We ran PBEsol on Nb-vacancy-assisted migration of Nb-site Al in bcc Nb (path: the lowest for long-range travel) (remark: an unconfirmed saddle) and found that its E_mig is 0.61 eV. When O solute at the 52.2° asymmetric (3 -4 0)/(2 -11 10) boundary, Σ75, in FCC Rh (lowest-energy decoration found, 5.54 solute atoms per nm²) is calculated with r2SCAN + Landauer transport (remark: this method missed its lab check on pure metals' clean boundaries; the solute changed the boundary's structure), the solute contribution to the specific grain boundary resistance is 0.124 fΩ m², the specific resistance is 0.538 fΩ m², the average probability that an electron coming from the (3 -4 0) grain is reflected is 55.8 %, the average probability that an electron coming from the (2 -11 10) grain is reflected is 55.4 % and the Landauer–Büttiker conductance per unit area is 1.033 ×10¹⁵ S/m². When the reaction Ta(N(CH3)2)3(NH3)* → Ta(N(CH3)2)2(NH3)* + N(CH3)2* on N-terminated ε-TaN(10-11) is calculated with r2SCAN+rVV10//rev-vdW-DF2 (remark: the same calculation in rev-vdW-DF2 missed its lab check), the transition-state energy relative to the adsorbed reactant is 0.44 eV. We ran r2SCAN+rVV10 on GaN:B (8.33 cat%), layered hexagonal structure with the layers fixed flat (lattice-matched in plane to wurtzite (0001), biaxially strained by -3%, one SQS supercell (Ga44B4N48)) and found that its cell volume per cation is 23.78 Å3, its c/a is 1.972 and its in-plane film stress, averaged over the two in-plane directions (tensile > 0) is -15.1 GPa.